Computed values

crystal	symmetry	system	observed	theory	remark	surface energy σ [J/m²]
anatase HfO2	I41/amd	(001) surface, 13.2 Å film	-	PW91	doubtful: it includes the strain energy of another functional's geometry	1.27
ScInN₂(110)	P4/mmm	11.4 Å film	-	PET-MAD-S 1.6 (machine-learned potential)	-	1.13
Si₃C₂Ge(100)	Imm2	6.4 Å film	-	DFT (PBEsol)	-	1.61
CdHgTe₂(110)	Pmc2₁	4.0 Å film	-	SevenNet-0 (machine-learned potential)	-	0.09
Mo₂Re(100)	Fmmm	6.2 Å film	-	DFT (PBEsol)	-	3.28
Be₂Mn(10-10)	P6₃/mmc	7.1 Å film	-	PET-OMAD-S (machine-learned potential)	-	3.32
Fe₃Co₂Ni(110)	P4/mmm	8.1 Å film	-	PET-OMat-S (machine-learned potential)	-	2.08
CoNiSi2	Pmc21	(010) surface, 11.5 Å film	-	DFT (PBEsol)	-	3.30
RbCd₄As₃(11-20)	R-3m	4.5 Å film	-	DFT (PBEsol)	-	0.41
calcium carbide (CaC₂)	I4/mmm	(001) facet, 15.8 Å film	-	r2SCAN meta-GGA	-	0.71
alpha-cobalt(0001)	P6₃/mmc	5.9 Å film	Co (β (HCP), P63/mmc): mean surface energy = 2.1 J/m²	SevenNet-0 (machine-learned potential)	-	1.93
Ga₅NP₃As(100)	Imm2	7.5 Å film	-	DFT-LDA	doubtful: it includes the strain energy of another functional's geometry	0.88
α-calcium hydride(010)	-	3.5 Å film	-	SCAN	doubtful: it includes the strain energy of another functional's geometry	0.65
osbornite (titanium nitride)	-	(001) facet, 17.0 Å film	-	MEAM (force field)	-	1.30
W₂Mo(010)	Fmmm	4.5 Å film	-	DFT-LDA	doubtful: it includes the strain energy of another functional's geometry	3.52
HfNi₄As₂(001)	P4₂/mnm	5.6 Å film	-	DFT (PBE)	-	1.56
hcp Cu	P63/mmc	(11-20) surface, 6.4 Å film	Cu (Fm-3m): mean surface energy = 1.725 J/m² (crystal-vapour)	DFT (PBEsol)	doubtful: it includes the strain energy of another functional's geometry	2.13
zinc-blende HgSe	F-43m	(110) surface, 10.9 Å film	-	r²SCAN+D3(BJ)	doubtful: it includes the strain energy of another functional's geometry	0.31
Ta₂NbC₃(010)	Immm	4.5 Å film	-	DFT (PBE)	-	1.66
NiSi2	Fm-3m	(111) surface, 18.7 Å film	-	WC	doubtful: it includes the strain energy of another functional's geometry	1.20
AuAg(10-10)	R-3m	6.8 Å film	-	revPBE	doubtful: it includes the strain energy of another functional's geometry	0.68
zinc-blende gallium arsenide(110)	F-43m	10.1 Å film	surface energy = 0.87 J/m² ((110) face, fracture energy, fracture experiments)	r2SCAN meta-GGA	-	0.73
LiAgF₄(001)	P2₁/c	12.1 Å film	-	DFT (PBEsol)	-	0.19
dimolybdenum carbide (Mo₂C)	Pbcn	(010) facet, 12.1 Å film	-	DFT (PBE)	-	2.99